DFT results

substrate-free HfO$_{2}$ film 6 cation layers thick, cut parallel to the (001) plane of the monoclinic P21/c crystal, 2×1 cell, bare, doped with 2 N for O and 1 O vacancy per 53 Å² cell, dopants in the second cation layer
functional: one-shot HSE06 on r²SCAN+rVV10 orbitals and geometries
remark: not checked against measurements
solution energy (taking up NH3 and giving off H2O): 3.102 eV per N

a free-standing (100) film of 6 cation layers cut from polar orthorhombic (Pca21) Hf0.5Zr0.5O2, polar axis c, Hf and Zr in alternate planes, 1×2 cell, bare, doped with 2 N for O and 1 O vacancy per 51 Å² cell, dopants in the middle layers
functional: one-shot HSE06 on r²SCAN+rVV10 orbitals and geometries
remark: not checked against measurements; the doped film is only metastable
solution energy (taking up NH3 and giving off H2O): 3.021 eV per N

freestanding (001)-oriented ZrO$_{2}$ thin film 6 cation layers thick, cut from the ferroelectric orthorhombic Pca2_1 phase, polar axis c, 1×2 cell, with 2 × (OH⁻ added on the positive face and H⁺ added on the negative face), doped with 2 N for O and 1 O vacancy per 53 Å² cell, dopants in the outermost cation layer at the polarization's positive face
functional: r²SCAN+rVV10
remark: not checked against measurements; includes a lasting rearrangement of the host
solution energy (taking up NH3 and giving off H2O): 2.156 eV per N